Computed values

HSE06 with r²SCAN's spin-orbit shift run on bilayer with Ca(OH)2 on top of InSe finished: calculated band gap of InSe = 2.39 eV, calculated band gap of Ca(OH)2 = 5.13 eV
HSE06 with r²SCAN's spin-orbit shift run on bilayer with MoTe2 on top of GeSe finished: calculated band gap of GeSe = 1.82 eV, calculated band gap of MoTe2 = 1.37 eV
HSE06 with r²SCAN's spin-orbit shift run on bilayer with In2Se3-oct on top of WS2 finished: calculated band gap of WS2 = 2.04 eV, calculated band gap of In2Se3-oct = 1.50 eV
HSE06 with r²SCAN's spin-orbit shift run on bilayer with MgI2 on top of MoxW1−xTe2 (x = 0.5) finished: calculated band gap of Mo0.5W0.5Te2 = 1.29 eV, calculated band gap of MgI2 = 4.25 eV
HSE06 with r²SCAN's spin-orbit shift run on bilayer with antimonene on top of BiTeBr (remark: unreliable, as it has next to no gap) finished: calculated band gap of BiTeBr = 1.41 eV, calculated band gap of antimonene = 1.47 eV
HSE06 with r²SCAN's spin-orbit shift run on bilayer with HfNBr on top of HfNI finished: calculated band gap of HfNI = 1.37 eV, calculated band gap of HfNBr = 2.97 eV
HSE06 with r²SCAN's spin-orbit shift run on bilayer with SnSe on top of WSi2N4 finished: calculated band gap of WSi2N4 = 2.73 eV, calculated band gap of SnSe = 1.51 eV
HSE06 with r²SCAN's spin-orbit shift run on PtTeSe on MoTeS finished: calculated band gap of MoTeS = 1.49 eV, calculated band gap of PtTeSe = 1.13 eV
HSE06 with r²SCAN's spin-orbit shift run on bilayer with In2Se3-tet on top of GeS finished: calculated band gap of GeS = 2.38 eV, calculated band gap of In2Se3-tet = 1.50 eV
HSE06 with r²SCAN's spin-orbit shift run on bilayer with WSi2N4 on top of PtTe2 finished: calculated band gap of PtTe2 = 0.646 eV, calculated band gap of WSi2N4 = 2.73 eV
HSE06 with r²SCAN's spin-orbit shift run on MgI2 on CdPSe3 finished: calculated band gap of CdPSe3 = 2.37 eV, calculated band gap of MgI2 = 4.25 eV
HSE06 with r²SCAN's spin-orbit shift run on bilayer with BiOI on top of ZrSe2 finished: calculated band gap of ZrSe2 = 1.08 eV, calculated band gap of BiOI = 2.01 eV